At the r2SCAN on HSE06 geometries level, substitutional chromium on the aluminum site in aluminum nitride (charge +1, spin 1, about C3v symmetry, nucleus: Al with 4 N at 1.88 to 1.92 Å, 4.95 Å from the atom with the most spin) shows a quadrupole coupling constant CQ(²⁷Al) of 3.51 MHz and a ∫(ρ↑ − ρ↓) dV over the atom's Voronoi cell of 0.000 electrons.

According to r2SCAN on HSE06 geometries, substitutional zinc on the aluminum site neighboring substitutional zirconium on the aluminum site in α-aluminum oxide (space group No. 167) (charge -1, spin 1/2, about C1 symmetry, nucleus: Al with 6 O at 1.78 to 2.01 Å, 3.64 Å from the atom with the most spin) has a quadrupole coupling constant CQ(²⁷Al) of -6.64 MHz and a ∫(ρ↑ − ρ↓) dV over the atom's Voronoi cell of 0.005 electrons.